Calculated properties

| formula | space group | method | result |
|---|---|---|---|
| MnGa2Al6 | P-62m | r2SCAN+SOC | MAE density 0.18 MJ/m³; MAE 0.15 meV per magnetic atom; anisotropy field 2.0 T |
| VNiIr2 | R-3m | r2SCAN+SOC | MAE density -0.089 MJ/m³; MAE -0.029 meV per magnetic atom; spin-only magnetisation 0.05 T |
| Zr6MnFe | Amm2 | r2SCAN+SOC | MAE density 0.041 MJ/m³; MAE 0.021 meV per magnetic atom |
| CrPd5S | P4/mmm | r2SCAN+SOC | MAE density 1.03 MJ/m³; MAE 0.68 meV per magnetic atom |